Computed values

Calculations on a dilute Si solute in Ti3VC4 (space group Cmmm) with r2SCAN meta-GGA yield an enthalpy of solution of Si substituting for C of 3.19 eV, a C-site substitutional solution enthalpy of Si at solute saturation of 3.79 eV and a volume change per Si atom substituting for C of 11.0 Å3. With r2SCAN meta-GGA, we obtain for K3La(PO4)2 (space group P21/m) a bulk modulus B0 of 56 GPa. With r2SCAN meta-GGA, we obtain for ScNbFe4 (space group F-43m) a V/N of 14 Å³/atom. With r2SCAN meta-GGA, we obtain for Ti2Se (space group Pnma) a magnetic moment per atom of 0.0 μ_B/atom. With r2SCAN meta-GGA, we obtain for the N self-interstitial in Ti₃SiN (space group Cmcm) a N binding energy (one added atom) of 0.70 eV, a relaxation volume Ω_rel of an interstitial nitrogen atom of 5.6 Å3 and a change in total magnetic moment of the cell on adding one N atom of 0.00 μ_B. With r2SCAN meta-GGA, we obtain for AgIr₂O₆ (space group P-31m) a shear modulus μ of 36 GPa and an elastic modulus (E) of 96 GPa. With r²SCAN+rVV10, we obtain for Cs3(O2)2 (space group Fdd2) (remark: the magnetic order is undecided) a magnetic moment per atom of 0.1 μ_B/atom. With r2SCAN meta-GGA, we obtain for V6MnGa (space group P4/mmm) a highest magnetic moment on any atom of 1.82 μ_B, a volume magnetization μ0M of 0.15 T, a magnitude of the spin polarisation of the Fermi-level density of states of 40 % and an energy by which FM order is favored over the best competing order of 9 meV per magnetic atom. Calculations on MgPd2Ag (space group Fm-3m) with r2SCAN meta-GGA yield a shear modulus μ of 35 GPa and an elastic modulus (E) of 97 GPa. With the study of adsorption in HSE06+D4 (starting from r²SCAN's structures), we obtain for a (010)-oriented HfTi₃N surface (space group Pmn2₁) an energy of adsorption of hydrogen from D4-corrected HSE06 of -1.30 eV. Calculations on Ba₂Mg₇ (space group R-3m) with r2SCAN meta-GGA yield a bulk modulus B0 of 26 GPa. Calculations on PbAlO(BO3) (space group Pnma) with r2SCAN meta-GGA yield a crystallographic density Dx of 6.32 g/cm^3, an energy relative to competing phases of -29 meV atom⁻¹ and a cohesive energy of 5.96 eV atom⁻¹.